At the HSE06 level, In substituting for Y (next to 2 B and 4 Se) in Y5BSe4 in I4/m (1 in 15) shows a density of states within about 0.4 eV of the Fermi level of 0.321 states/eV per atom.
At the BEEF-vdW level, a neutral Pd-on-Ni antisite (site 3 of 3) in PdNi3Se6 in R3 (30-atom cell) shows a density of states within about 0.4 eV of the Fermi level of 0.577 states/eV per atom.
According to r²SCAN+D3(BJ)+SOC, the W_Hf defect in tetragonal dihafnium silicide in I4/mcm (1 out of 16) has a density of states within about 0.4 eV of the Fermi level of 0.395 states/eV per atom.
According to HSE06, the Sn_i[0] defect in monoclinic Au2CuSn4 in C2/m (simulation box of 28 atoms) has a density of states within about 0.4 eV of the Fermi level of 0.330 states/eV per atom.